DFT results

When an O atom (neighbours Ga at 1.82 Å (which has 4 O), Zn at 1.97 Å (3 O), In at 2.09 Å (5 O); 2.41 Å from the defect) at an O vacancy (charge 0; the missing O was bonded to 1 In, 1 Ga and 1 Zn; nearest metals Zn at 1.7 Å, Ga at 1.7 Å, In at 2.5 Å, Ga at 2.6 Å and In at 2.9 Å) in amorphous InGaZnO4 is calculated with LAK ΔSCF on r²SCAN geometries (remark: not checked against measurements; a learned potential made the glass; includes a lasting rearrangement of the glass), the core-level O 1s binding-energy shift (relative to its element's mean in the defect-free film) is 0.06 eV.
We ran HSE06 ΔSCF on r²SCAN+rVV10 geometries on an O atom (in C6H20HfN3O3Zr; bonded to H, Zr and Hf) of the adsorbed product of the step Zr-O-H* + Hf(NMe2)4 → Zr-O-Hf(NMe2)3* + HNMe2 (earlier: ZrCl4 binds at O-H and loses Cl as HCl, then H2O replaces the grafted group's Cl with OH, releasing HCl (three times)) on α-cristobalite SiO2(101) with 4.9 single silanols per nm² (coverage 0.61 per nm²) (remark: not checked against measurements; the product may have lower forms) and found that its core-level O 1s binding-energy shift (relative to O bonded to 2 H in gaseous H2O) is -2.21 eV.
When S on O's site in monoclinic HfO2 [P21/c] (charge +2, on the O site with 3 Hf at 2.04 to 2.14 Å, atom: O with 1 S at 1.72 Å and 3 Hf at 2.15 to 2.27 Å, 1.7 Å from the defect) is calculated with PBEsol ΔSCF on r²SCAN geometries (remark: such values missed their lab check), the core-level O 1s binding-energy shift (relative to the same site in the perfect crystal) is 2.40 eV and the core-level O 1s binding-energy shift (relative to the mean over O's sites in the perfect crystal) is 2.16 eV.
When the mean line of the regular O atoms inside the amorphous SiO2 in a stack of β-phase Ga2O3(-201) with an amorphous SiO2 overlayer is calculated with PBEsol ΔSCF on HSE06 geometries (remark: one small model of the interface; includes this model's interface dipole), the core-level O 1s binding-energy shift (relative to the mean line inside the β-Ga2O3) is 1.38 eV.
When a rhodium substitutional on hafnium in ordered Hf0.5Zr0.5O2 [Pc] (polar orthorhombic phase, Hf and Zr in alternate (001) planes, charge -1, atom: O with 1 Hf at 2.02 Å and 2 Zr at 2.02 to 2.14 Å, 2.9 Å from the defect) is calculated with PBEsol ΔSCF on r²SCAN geometries (remark: such values missed their lab check), the core-level O 1s binding-energy shift (relative to the same site in the perfect crystal) is -0.65 eV and the core-level O 1s binding-energy shift (relative to the mean over O's sites in the perfect crystal) is -0.42 eV.
When an O atom (neighbours Ga at 1.88 Å (which has 5 O), In at 2.10 Å (5 O), In at 2.18 Å (6 O)) in amorphous In-Ga-Zn oxide (In:Ga:Zn = 1:3:2) (defect-free, quenched sample 3) is calculated with HSE06 ΔSCF on r²SCAN geometries (remark: not checked against measurements; a learned potential made the glass), the core-level O 1s binding-energy shift (relative to its element's mean in the defect-free film) is -0.11 eV.
When an O atom (of a hydroxyl; neighbours Zn at 1.97 Å (which has 4 O), Zn at 2.06 Å (4 O), Zn at 2.46 Å (5 O); H at 1.024 Å; 1.02 Å from the defect) at interstitial H (charge +1; as a hydroxyl; nearest metals Zn at 2.2 Å, Zn at 2.3 Å, In at 2.4 Å, Zn at 2.8 Å and In at 2.9 Å) in amorphous In-Zn-O with In:Zn = 1:1 is calculated with LAK ΔSCF on r²SCAN geometries (remark: a learned potential made the glass; without the cell's charged background, about 0.2 eV higher per unit of positive charge), the core-level O 1s binding-energy shift (relative to its element's mean in the defect-free film) is 0.75 eV.
We ran r²SCAN ΔSCF on an O atom (neighbours Ga at 1.87 Å (which has 4 O), Zn at 1.95 Å (4 O), Zn at 2.03 Å (5 O), Zn at 2.20 Å (5 O); 3.74 Å from the defect) at an O vacancy (charge +2; the missing O was bonded to 1 In, 1 Ga and 1 Zn; nearest metals Ga at 1.9 Å, In at 2.1 Å, Zn at 2.3 Å, Zn at 3.2 Å and Zn at 3.3 Å) in amorphous In-Ga-Zn-O (In:Ga:Zn = 1:1:4) (remark: not checked against measurements; a learned potential made the glass; includes a lasting rearrangement of the glass; without the cell's charged background, about 0.2 eV higher per unit of positive charge) and found that its core-level O 1s binding-energy shift (relative to its element's mean in the defect-free film) is 0.63 eV.
When an O atom (bonded to 2 Si at 1.64 to 1.65 Å and 1 Hf at 2.48 Å; 1.7 Å from the defect's centre; 0.7 Å into the amorphous SiO2 from the interface) at an O vacancy (charge +2; 0.2 Å into the monoclinic HfO2 from the interface) in a stack of monoclinic HfO2(001) on amorphous SiO2 is calculated with r²SCAN ΔSCF on HSE06 geometries (remark: atoms' shifts narrowly missed their lab check; one small model of the interface; includes a wider rearrangement of the stack; atoms move off their sites; the defect has rebonded away from its first site; not converged with the cell's size; includes this model's interface dipole), the core-level O 1s binding-energy shift (relative to the mean line inside the monoclinic HfO2 without the defect) is 2.32 eV.
We ran PBEsol ΔSCF on r²SCAN geometries on a phosphorus substitutional on gallium in beta-gallia (charge +2, on the Ga site with 4 O at 1.84 to 1.87 Å, atom: O with 1 P at 1.57 Å and 2 Ga at 1.95 to 2.22 Å, 1.6 Å from the defect) (remark: such values missed their lab check) and found that its core-level O 1s binding-energy shift (relative to the same site in the perfect crystal) is 2.10 eV and its core-level O 1s binding-energy shift (relative to the mean over O's sites in the perfect crystal) is 2.21 eV.
When an O atom (neighbours Ga at 1.88 Å (which has 4 O), Ga at 1.89 Å (4 O), In at 2.08 Å (5 O); 2.37 Å from the defect) at interstitial H (charge -1; as H on metal; nearest metals Ga at 1.7 Å, Ga at 2.2 Å, In at 2.3 Å, In at 2.9 Å and Ga at 3.1 Å) in amorphous In-Ga oxide (In:Ga = 1:1) is calculated with HSE06 ΔSCF on r²SCAN geometries (remark: not checked against measurements; a learned potential made the glass; usually not the lowest form at this charge; includes a lasting rearrangement of the glass; without the cell's charged background, about 0.2 eV higher per unit of positive charge), the core-level O 1s binding-energy shift (relative to its element's mean in the defect-free film) is -0.30 eV.
When an O atom (neighbours Ga at 1.90 Å (which has 3 O), Zn at 2.00 Å (4 O), Zn at 2.00 Å (4 O), Zn at 2.03 Å (4 O); 2.86 Å from the defect) at an O vacancy holding one H (charge -1; as H on metal; the missing O was bonded to 1 Ga and 2 Zn; nearest metals Zn at 1.8 Å, Zn at 2.1 Å, Zn at 2.7 Å, Zn at 2.7 Å and Ga at 2.9 Å) in amorphous Ga-Zn-O with Ga:Zn = 1:5 is calculated with LAK ΔSCF on r²SCAN geometries (remark: not checked against measurements; a learned potential made the glass; metals trap two of the electrons, and in HSE06 such forms are almost never as stable as charge +1; without the cell's charged background, about 0.2 eV higher per unit of positive charge), the core-level O 1s binding-energy shift (relative to its element's mean in the defect-free film) is 0.00 eV.